First-principles data

[r2SCAN, from the optical spectrum] Sc4Si7 (space group P-6m2): conduction-electron plasma energy = 3.10 eV
[r2SCAN, from the optical spectrum] VB4 (space group Pnnm): conduction-electron plasma energy = 5.24 eV